Calculated properties

GGA-PBEsol predicts that hexagonal MgV₄GaC₂ in P-6m2 (remark: without LO-TO splitting) has a highest-frequency Γ mode without LO–TO splitting of 726 cm⁻¹.

MACE-MPA-0 (machine-learned potential) gives monoclinic Hf₃SnO₈ in P2 an E_mix (ref. SnO₂ and HfO₂, both Pbcn) of 20.30 meV/atom.

GGA-PBEsol gives rhombohedral CsScSeTe in R3m an elastic constant C13 of 23.11 GPa, an elastic constant C33 of 77.34 GPa, an elastic constant C44 of 24.38 GPa, a Hill-averaged Poisson ratio of 0.253, a longitudinal acoustic velocity (polycrystalline average) of 3.592 km/s and a polycrystalline transverse sound velocity of 2.066 km/s.

r²SCAN gives VIrCo in P63/mmc (-1.5% biaxial strain in the (0001) plane) (remark: without LO-TO splitting) a highest-frequency Γ mode without LO–TO splitting of 322 cm⁻¹.

rVV10 predicts that ZrPtS4 in Cm has a density of electronic states g(E) within roughly 0.2 eV on either side of the Fermi level of 0.358 states/eV per atom, a shear modulus (VRH average) of 17.21 GPa, an E_Hill of 45.77 GPa and a Hill-averaged Poisson ratio of 0.330.

GGA-PBEsol predicts that orthorhombic GeSi₃C₃Sn in Amm2 has a density of electronic states g(E) within roughly 0.2 eV on either side of the Fermi level of 0.109 states/eV per atom, a shear modulus (VRH average) of 83.02 GPa, an E_Hill of 208.5 GPa, a Hill-averaged Poisson ratio of 0.256, a Vickers hardness predicted by an empirical model of 12.54 GPa and a longitudinal acoustic velocity (polycrystalline average) of 7.375 km/s.

GGA-PBEsol gives Pd2Cu2Sn in I4mm (on the lattice of Au2Cu2Sn) (remark: without LO-TO splitting) a highest-frequency Γ mode without LO–TO splitting of 160 cm⁻¹.

r2SCAN+D3(BJ)-ATM gives MgBe2ZnS4 in P-42m an average electron effective mass of 0.50 mₑ.

rVV10 predicts that monoclinic HfPtS₃Se in Cm (remark: doubtful: it relaxed to a cell whose proportions differ from the given one's by over 8%) has a ΔH_f of -1.04 eV per atom.

HSE gives monoclinic PdCu₂ in C2/m (uniaxial ε_[100] = +2.4%, ε_⊥ = 0) a density of electronic states g(E) within roughly 0.2 eV on either side of the Fermi level of 0.216 states/eV per atom, an energy difference ΔE with respect to the unstrained lattice of 4.646 meV/atom and a uniaxial stress (tension positive) of 4.613 GPa.

TM gives hexagonal BaAu₃B₂ in P6/mmm a density of electronic states g(E) within roughly 0.2 eV on either side of the Fermi level of 0.384 states/eV per atom.

optB88-vdW gives orthorhombic Al₂S₂BrI in Pmm2 an atomic volume of 24.9 Å3/atom.

r2SCAN+rVV10 predicts that WSTe in P-6m2 has an atomic volume of 21.5 Å3/atom.

PET-MAD-S 1.6 (machine-learned potential) gives monoclinic Rb₂SrPb₂Se₄ in C2/m a K_0 of 18 GPa.

HSE gives Ag2InSnSb2 in R3m (-2.25% uniaxial strain along [0001]) an atomic volume of 25.7 Å3/atom.

PET-OMat-S (machine-learned potential) gives tetragonal Ti₂WNi in P4/mmm an atomic volume of 14.9 Å3/atom.

r²SCAN gives monoclinic PTeSe in C2/m an atomic volume of 26.3 Å3/atom.

HSE predicts that tetragonal CuCd₂GaTe₄ in I-4 has a density ρ of 5.765 g/cc, an average nearest-neighbor distance of 2.670 Å, an a of 6.327 Å, a lattice parameter c of 12.50 Å and a mean bond length between the Te site and its 4 nearest neighbours of 2.733 Å.

GGA-PBEsol predicts that hexagonal TaIrCo in P6₃/mmc has an atomic volume of 13.6 Å3/atom.

r2SCAN+D3(BJ)-ATM gives HgIn4As4O in R3m (remark: doubtful: it includes the strain energy of another functional's geometry) a ΔH_f of -0.36 eV per atom.

DFT-LDA predicts that rhombohedral BaCa₃Pb₈ in R32 has a density of electronic states g(E) within roughly 0.4 eV on either side of the Fermi level of 0.443 states/eV per atom.

HSE06+D3(BJ) predicts that orthorhombic BiN₂F₅ in Immm (+1.2% shear deformation between [010] and [100]) (remark: doubtful: the differences between the cells may be largely numerical noise or rounding; without LO-TO splitting) has a highest-frequency Γ mode without LO–TO splitting of 2480 cm⁻¹.

PBEsol+DMFT gives Pd5Ge in R32 a largest persistent d-electron local moment in the paramagnet of 0.034 μB, a largest equal-time local magnetic moment of any d shell of 0.697 μB and a quasi-particle mass in units of the bare band mass of 1.078.

r²SCAN gives rhombohedral CaMg₂WO₆ in R3 a static dielectric constant κ of 14.4.